Computed values

* gaseous Ru(EtCp)(CO), name: carbonyl(ethylcyclopentadienyl)ruthenium: G0W0@ωB97X-D3(BJ)//ωB97X-D3(BJ) (remark: not checked against measurements) binding energy of occupied level 1 (counted from the highest, with levels of like energy grouped) 6.4 eV, binding energy of occupied level 2 (counted from the highest, with levels of like energy grouped) 7.1 eV, binding energy of occupied level 3 (counted from the highest, with levels of like energy grouped) 7.5 eV, binding energy of occupied level 4 (counted from the highest, with levels of like energy grouped) 7.7 eV, binding energy of occupied level 5 (counted from the highest, with levels of like energy grouped) 8.2 eV, binding energy of occupied level 6 (counted from the highest, with levels of like energy grouped) 8.5 eV
* gaseous WSCl2, name: dichlorosulfidotungsten: G0W0@ωB97X-D3(BJ)//ωB97X-D3(BJ) (remark: not checked against measurements; a ground state's spin is unsure) binding energy of occupied level 1 (counted from the highest, with levels of like energy grouped) 8.5 eV, binding energy of occupied level 2 (counted from the highest, with levels of like energy grouped) 9.7 eV, binding energy of occupied level 3 (counted from the highest, with levels of like energy grouped) 10.8 eV, binding energy of occupied level 4 (counted from the highest, with levels of like energy grouped) 11.2 eV, binding energy of occupied level 5 (counted from the highest, with levels of like energy grouped) 11.3 eV, binding energy of occupied level 6 (counted from the highest, with levels of like energy grouped) 11.8 eV
* gaseous Pd(CO)2, name: dicarbonylpalladium: G0W0@ωB97X-D3(BJ)//ωB97X-D3(BJ) (remark: not checked against measurements) binding energy of occupied level 1 (counted from the highest, with levels of like energy grouped) 8.4 eV, binding energy of occupied level 2 (counted from the highest, with levels of like energy grouped) 9.1 eV, binding energy of occupied level 3 (counted from the highest, with levels of like energy grouped) 9.8 eV, binding energy of occupied level 4 (counted from the highest, with levels of like energy grouped) 14.8 eV, binding energy of occupied level 5 (counted from the highest, with levels of like energy grouped) 16.7 eV, binding energy of occupied level 6 (counted from the highest, with levels of like energy grouped) 19.6 eV
* gaseous CH3CHFCH3, name: 2-fluoropropane: G0W0@ωB97X-D3(BJ)//ωB97X-D3(BJ) binding energy of occupied level 1 (counted from the highest, with levels of like energy grouped) 12.3 eV, binding energy of occupied level 2 (counted from the highest, with levels of like energy grouped) 12.3 eV, binding energy of occupied level 3 (counted from the highest, with levels of like energy grouped) 13.8 eV, binding energy of occupied level 4 (counted from the highest, with levels of like energy grouped) 14.2 eV, binding energy of occupied level 5 (counted from the highest, with levels of like energy grouped) 14.4 eV, binding energy of occupied level 6 (counted from the highest, with levels of like energy grouped) 14.7 eV
* gaseous GeH(OH)2, name: hydridodihydroxogermanium: G0W0@ωB97X-D3(BJ)//ωB97X-D3(BJ) (remark: not checked against measurements) binding energy of occupied level 1 (counted from the highest, with levels of like energy grouped) 8.8 eV, binding energy of occupied level 2 (counted from the highest, with levels of like energy grouped) 11.7 eV, binding energy of occupied level 3 (counted from the highest, with levels of like energy grouped) 12.1 eV, binding energy of occupied level 4 (counted from the highest, with levels of like energy grouped) 12.1 eV, binding energy of occupied level 5 (counted from the highest, with levels of like energy grouped) 12.5 eV, binding energy of occupied level 6 (counted from the highest, with levels of like energy grouped) 13.1 eV
* gaseous SiF2(NH2)2, name: diaminodifluorosilane: G0W0@ωB97X-D3(BJ)//ωB97X-D3(BJ) binding energy of occupied level 1 (counted from the highest, with levels of like energy grouped) 11.0 eV, binding energy of occupied level 2 (counted from the highest, with levels of like energy grouped) 14.5 eV, binding energy of occupied level 3 (counted from the highest, with levels of like energy grouped) 15.0 eV, binding energy of occupied level 4 (counted from the highest, with levels of like energy grouped) 15.5 eV, binding energy of occupied level 5 (counted from the highest, with levels of like energy grouped) 16.4 eV, binding energy of occupied level 6 (counted from the highest, with levels of like energy grouped) 16.9 eV
* gaseous SiMe3(SMe), name: (methanethiolato)trimethylsilane: G0W0@ωB97X-D3(BJ)//ωB97X-D3(BJ) binding energy of occupied level 1 (counted from the highest, with levels of like energy grouped) 8.9 eV, binding energy of occupied level 2 (counted from the highest, with levels of like energy grouped) 10.4 eV, binding energy of occupied level 3 (counted from the highest, with levels of like energy grouped) 11.2 eV, binding energy of occupied level 4 (counted from the highest, with levels of like energy grouped) 12.5 eV, binding energy of occupied level 5 (counted from the highest, with levels of like energy grouped) 13.8 eV, binding energy of occupied level 6 (counted from the highest, with levels of like energy grouped) 14.0 eV
* gaseous EtCp, name: ethylcyclopentadienyl radical: G0W0@ωB97X-D3(BJ)//ωB97X-D3(BJ) (remark: not checked against measurements) binding energy of occupied level 1 (counted from the highest, with levels of like energy grouped) 8.2 eV, binding energy of occupied level 2 (counted from the highest, with levels of like energy grouped) 8.4 eV, binding energy of occupied level 3 (counted from the highest, with levels of like energy grouped) 11.7 eV, binding energy of occupied level 4 (counted from the highest, with levels of like energy grouped) 12.3 eV, binding energy of occupied level 5 (counted from the highest, with levels of like energy grouped) 12.5 eV, binding energy of occupied level 6 (counted from the highest, with levels of like energy grouped) 12.5 eV
* gaseous BH(OiPr), name: hydrido(isopropoxo)boron: G0W0@ωB97X-D3(BJ)//ωB97X-D3(BJ) (remark: not checked against measurements) binding energy of occupied level 1 (counted from the highest, with levels of like energy grouped) 7.9 eV, binding energy of occupied level 2 (counted from the highest, with levels of like energy grouped) 11.9 eV, binding energy of occupied level 3 (counted from the highest, with levels of like energy grouped) 12.3 eV, binding energy of occupied level 4 (counted from the highest, with levels of like energy grouped) 13.4 eV, binding energy of occupied level 5 (counted from the highest, with levels of like energy grouped) 13.5 eV, binding energy of occupied level 6 (counted from the highest, with levels of like energy grouped) 13.8 eV
* gaseous Ca(O2CH), name: (formato)calcium: G0W0@ωB97X-D3(BJ)//ωB97X-D3(BJ) (remark: not checked against measurements) binding energy of occupied level 1 (counted from the highest, with levels of like energy grouped) 5.8 eV, binding energy of occupied level 2 (counted from the highest, with levels of like energy grouped) 11.4 eV, binding energy of occupied level 3 (counted from the highest, with levels of like energy grouped) 11.8 eV, binding energy of occupied level 4 (counted from the highest, with levels of like energy grouped) 15.2 eV, binding energy of occupied level 5 (counted from the highest, with levels of like energy grouped) 16.0 eV, binding energy of occupied level 6 (counted from the highest, with levels of like energy grouped) 16.8 eV
* gaseous Ir(allyl), name: (allyl)iridium: G0W0@ωB97X-D3(BJ)//ωB97X-D3(BJ) (remark: not checked against measurements) binding energy of occupied level 1 (counted from the highest, with levels of like energy grouped) 6.9 eV, binding energy of occupied level 2 (counted from the highest, with levels of like energy grouped) 7.1 eV, binding energy of occupied level 3 (counted from the highest, with levels of like energy grouped) 7.7 eV, binding energy of occupied level 4 (counted from the highest, with levels of like energy grouped) 8.6 eV, binding energy of occupied level 5 (counted from the highest, with levels of like energy grouped) 10.2 eV, binding energy of occupied level 6 (counted from the highest, with levels of like energy grouped) 11.1 eV
* gaseous WF5(OH), name: pentafluoro(hydroxo)tungsten: G0W0@ωB97X-D3(BJ)//ωB97X-D3(BJ) (remark: not checked against measurements) binding energy of occupied level 1 (counted from the highest, with levels of like energy grouped) 14.1 eV, binding energy of occupied level 2 (counted from the highest, with levels of like energy grouped) 15.1 eV, binding energy of occupied level 3 (counted from the highest, with levels of like energy grouped) 15.7 eV, binding energy of occupied level 4 (counted from the highest, with levels of like energy grouped) 16.3 eV, binding energy of occupied level 5 (counted from the highest, with levels of like energy grouped) 16.8 eV, binding energy of occupied level 6 (counted from the highest, with levels of like energy grouped) 17.9 eV
* gaseous AlCl3(py), name: trichloro(pyridine)aluminium: G0W0@ωB97X-D3(BJ)//ωB97X-D3(BJ) binding energy of occupied level 1 (counted from the highest, with levels of like energy grouped) 10.9 eV
* gaseous LaBr, name: lanthanum monobromide: G0W0@ωB97X-D3(BJ)//ωB97X-D3(BJ) (remark: not checked against measurements; a ground state's spin is unsure; spin-contaminated) binding energy of occupied level 1 (counted from the highest, with levels of like energy grouped) 5.8 eV, binding energy of occupied level 2 (counted from the highest, with levels of like energy grouped) 10.4 eV, binding energy of occupied level 3 (counted from the highest, with levels of like energy grouped) 10.8 eV, binding energy of occupied level 4 (counted from the highest, with levels of like energy grouped) 22.5 eV, binding energy of occupied level 5 (counted from the highest, with levels of like energy grouped) 26.4 eV, binding energy of occupied level 6 (counted from the highest, with levels of like energy grouped) 26.8 eV
* gaseous GeMe2Br, name: bromodimethylgermanium: G0W0@ωB97X-D3(BJ)//ωB97X-D3(BJ) (remark: not checked against measurements) binding energy of occupied level 1 (counted from the highest, with levels of like energy grouped) 8.1 eV, binding energy of occupied level 2 (counted from the highest, with levels of like energy grouped) 10.2 eV, binding energy of occupied level 3 (counted from the highest, with levels of like energy grouped) 10.5 eV, binding energy of occupied level 4 (counted from the highest, with levels of like energy grouped) 10.8 eV, binding energy of occupied level 5 (counted from the highest, with levels of like energy grouped) 11.4 eV, binding energy of occupied level 6 (counted from the highest, with levels of like energy grouped) 11.5 eV
* gaseous Hf(CF3)(OMe)3, name: trimethoxo(trifluoromethyl)hafnium: G0W0@ωB97X-D3(BJ)//ωB97X-D3(BJ) (remark: not checked against measurements) binding energy of occupied level 1 (counted from the highest, with levels of like energy grouped) 10.4 eV, binding energy of occupied level 2 (counted from the highest, with levels of like energy grouped) 10.7 eV, binding energy of occupied level 3 (counted from the highest, with levels of like energy grouped) 11.2 eV, binding energy of occupied level 4 (counted from the highest, with levels of like energy grouped) 11.7 eV, binding energy of occupied level 5 (counted from the highest, with levels of like energy grouped) 14.0 eV, binding energy of occupied level 6 (counted from the highest, with levels of like energy grouped) 14.6 eV
* gaseous ReBr3, name: rhenium tribromide: G0W0@ωB97X-D3(BJ)//ωB97X-D3(BJ) (remark: not checked against measurements) binding energy of occupied level 1 (counted from the highest, with levels of like energy grouped) 8.6 eV, binding energy of occupied level 2 (counted from the highest, with levels of like energy grouped) 9.4 eV, binding energy of occupied level 3 (counted from the highest, with levels of like energy grouped) 9.7 eV, binding energy of occupied level 4 (counted from the highest, with levels of like energy grouped) 10.4 eV, binding energy of occupied level 5 (counted from the highest, with levels of like energy grouped) 10.8 eV, binding energy of occupied level 6 (counted from the highest, with levels of like energy grouped) 11.1 eV
* gaseous ReMe3, name: trimethylrhenium: G0W0@ωB97X-D3(BJ)//ωB97X-D3(BJ) (remark: not checked against measurements) binding energy of occupied level 1 (counted from the highest, with levels of like energy grouped) 6.2 eV, binding energy of occupied level 2 (counted from the highest, with levels of like energy grouped) 7.1 eV, binding energy of occupied level 3 (counted from the highest, with levels of like energy grouped) 7.8 eV, binding energy of occupied level 4 (counted from the highest, with levels of like energy grouped) 10.5 eV, binding energy of occupied level 5 (counted from the highest, with levels of like energy grouped) 10.7 eV, binding energy of occupied level 6 (counted from the highest, with levels of like energy grouped) 10.9 eV
* gaseous AlMe(PH3), name: methyl(phosphine)aluminium: G0W0@ωB97X-D3(BJ)//ωB97X-D3(BJ) binding energy of occupied level 1 (counted from the highest, with levels of like energy grouped) 7.2 eV
* gaseous BMe2, name: dimethylboron: G0W0@ωB97X-D3(BJ)//ωB97X-D3(BJ) (remark: not checked against measurements) binding energy of occupied level 1 (counted from the highest, with levels of like energy grouped) 7.5 eV, binding energy of occupied level 2 (counted from the highest, with levels of like energy grouped) 12.0 eV, binding energy of occupied level 3 (counted from the highest, with levels of like energy grouped) 12.2 eV, binding energy of occupied level 4 (counted from the highest, with levels of like energy grouped) 14.0 eV, binding energy of occupied level 5 (counted from the highest, with levels of like energy grouped) 14.3 eV, binding energy of occupied level 6 (counted from the highest, with levels of like energy grouped) 14.8 eV
* gaseous TaF4(OSiMe3), name: tetrafluoro(trimethylsiloxo)tantalum: G0W0@ωB97X-D3(BJ)//ωB97X-D3(BJ) (remark: not checked against measurements) binding energy of occupied level 1 (counted from the highest, with levels of like energy grouped) 11.5 eV, binding energy of occupied level 2 (counted from the highest, with levels of like energy grouped) 13.6 eV, binding energy of occupied level 3 (counted from the highest, with levels of like energy grouped) 13.7 eV, binding energy of occupied level 4 (counted from the highest, with levels of like energy grouped) 14.1 eV, binding energy of occupied level 5 (counted from the highest, with levels of like energy grouped) 14.2 eV, binding energy of occupied level 6 (counted from the highest, with levels of like energy grouped) 14.4 eV
* gaseous Rh(OMe)3, name: trimethoxorhodium: G0W0@ωB97X-D3(BJ)//ωB97X-D3(BJ) (remark: not checked against measurements) binding energy of occupied level 1 (counted from the highest, with levels of like energy grouped) 8.7 eV, binding energy of occupied level 2 (counted from the highest, with levels of like energy grouped) 9.0 eV, binding energy of occupied level 3 (counted from the highest, with levels of like energy grouped) 10.3 eV, binding energy of occupied level 4 (counted from the highest, with levels of like energy grouped) 11.4 eV, binding energy of occupied level 5 (counted from the highest, with levels of like energy grouped) 12.3 eV, binding energy of occupied level 6 (counted from the highest, with levels of like energy grouped) 15.1 eV
* gaseous Mn(EtCp)(OH), name: (ethylcyclopentadienyl)(hydroxo)manganese: G0W0@ωB97X-D3(BJ)//ωB97X-D3(BJ) (remark: not checked against measurements) binding energy of occupied level 1 (counted from the highest, with levels of like energy grouped) 7.9 eV, binding energy of occupied level 2 (counted from the highest, with levels of like energy grouped) 7.9 eV, binding energy of occupied level 3 (counted from the highest, with levels of like energy grouped) 8.6 eV, binding energy of occupied level 4 (counted from the highest, with levels of like energy grouped) 8.9 eV, binding energy of occupied level 5 (counted from the highest, with levels of like energy grouped) 9.7 eV, binding energy of occupied level 6 (counted from the highest, with levels of like energy grouped) 10.2 eV
* gaseous Rh(hfac)(C2H4)2, name: bis(ethylene)(hexafluoroacetylacetonato)rhodium: G0W0@ωB97X-D3(BJ)//ωB97X-D3(BJ) (remark: not checked against measurements) binding energy of occupied level 1 (counted from the highest, with levels of like energy grouped) 8.2 eV, binding energy of occupied level 2 (counted from the highest, with levels of like energy grouped) 9.0 eV, binding energy of occupied level 3 (counted from the highest, with levels of like energy grouped) 9.1 eV, binding energy of occupied level 4 (counted from the highest, with levels of like energy grouped) 9.3 eV, binding energy of occupied level 5 (counted from the highest, with levels of like energy grouped) 9.9 eV, binding energy of occupied level 6 (counted from the highest, with levels of like energy grouped) 10.5 eV
* gaseous GeCl(OEt), name: chloro(ethoxo)germanium: G0W0@ωB97X-D3(BJ)//ωB97X-D3(BJ) binding energy of occupied level 1 (counted from the highest, with levels of like energy grouped) 10.3 eV, binding energy of occupied level 2 (counted from the highest, with levels of like energy grouped) 11.0 eV, binding energy of occupied level 3 (counted from the highest, with levels of like energy grouped) 11.3 eV, binding energy of occupied level 4 (counted from the highest, with levels of like energy grouped) 11.7 eV, binding energy of occupied level 5 (counted from the highest, with levels of like energy grouped) 11.9 eV, binding energy of occupied level 6 (counted from the highest, with levels of like energy grouped) 13.7 eV
* gaseous RuOBr4, name: tetrabromooxoruthenium: G0W0@ωB97X-D3(BJ)//ωB97X-D3(BJ) (remark: not checked against measurements) binding energy of occupied level 1 (counted from the highest, with levels of like energy grouped) 9.6 eV, binding energy of occupied level 2 (counted from the highest, with levels of like energy grouped) 10.4 eV, binding energy of occupied level 3 (counted from the highest, with levels of like energy grouped) 10.5 eV, binding energy of occupied level 4 (counted from the highest, with levels of like energy grouped) 10.6 eV, binding energy of occupied level 5 (counted from the highest, with levels of like energy grouped) 11.1 eV, binding energy of occupied level 6 (counted from the highest, with levels of like energy grouped) 12.1 eV
* gaseous AlCl2(NSi2H6), name: dichloro(disilylamido)aluminium: G0W0@ωB97X-D3(BJ)//ωB97X-D3(BJ) binding energy of occupied level 1 (counted from the highest, with levels of like energy grouped) 10.5 eV
* gaseous RuEt, name: ethylruthenium: G0W0@ωB97X-D3(BJ)//ωB97X-D3(BJ) (remark: not checked against measurements; a species has a lower, rearranged form) binding energy of occupied level 1 (counted from the highest, with levels of like energy grouped) 6.8 eV, binding energy of occupied level 2 (counted from the highest, with levels of like energy grouped) 7.3 eV, binding energy of occupied level 3 (counted from the highest, with levels of like energy grouped) 8.6 eV, binding energy of occupied level 4 (counted from the highest, with levels of like energy grouped) 9.0 eV, binding energy of occupied level 5 (counted from the highest, with levels of like energy grouped) 9.2 eV, binding energy of occupied level 6 (counted from the highest, with levels of like energy grouped) 10.1 eV
* gaseous MnI(CO)5, name: pentacarbonyliodomanganese: G0W0@ωB97X-D3(BJ)//ωB97X-D3(BJ) (remark: not checked against measurements) binding energy of occupied level 1 (counted from the highest, with levels of like energy grouped) 8.5 eV, binding energy of occupied level 2 (counted from the highest, with levels of like energy grouped) 9.4 eV, binding energy of occupied level 3 (counted from the highest, with levels of like energy grouped) 9.6 eV, binding energy of occupied level 4 (counted from the highest, with levels of like energy grouped) 9.9 eV, binding energy of occupied level 5 (counted from the highest, with levels of like energy grouped) 15.0 eV, binding energy of occupied level 6 (counted from the highest, with levels of like energy grouped) 15.3 eV
* gaseous IrCp(SMe2), name: (cyclopentadienyl)(dimethyl sulfide)iridium: G0W0@ωB97X-D3(BJ)//ωB97X-D3(BJ) (remark: not checked against measurements; a ground state's spin is unsure) binding energy of occupied level 1 (counted from the highest, with levels of like energy grouped) 6.0 eV, binding energy of occupied level 2 (counted from the highest, with levels of like energy grouped) 7.0 eV, binding energy of occupied level 3 (counted from the highest, with levels of like energy grouped) 7.1 eV, binding energy of occupied level 4 (counted from the highest, with levels of like energy grouped) 7.5 eV, binding energy of occupied level 5 (counted from the highest, with levels of like energy grouped) 9.0 eV, binding energy of occupied level 6 (counted from the highest, with levels of like energy grouped) 9.8 eV
* gaseous InCl3(OH2), name: aquatrichloroindium: G0W0@ωB97X-D3(BJ)//ωB97X-D3(BJ) binding energy of occupied level 1 (counted from the highest, with levels of like energy grouped) 11.6 eV
* gaseous FeH(CO)2, name: dicarbonylhydridoiron: G0W0@ωB97X-D3(BJ)//ωB97X-D3(BJ) (remark: not checked against measurements; a ground state's spin is unsure) binding energy of occupied level 1 (counted from the highest, with levels of like energy grouped) 7.6 eV, binding energy of occupied level 2 (counted from the highest, with levels of like energy grouped) 8.0 eV, binding energy of occupied level 3 (counted from the highest, with levels of like energy grouped) 8.5 eV, binding energy of occupied level 4 (counted from the highest, with levels of like energy grouped) 9.8 eV, binding energy of occupied level 5 (counted from the highest, with levels of like energy grouped) 9.8 eV, binding energy of occupied level 6 (counted from the highest, with levels of like energy grouped) 10.2 eV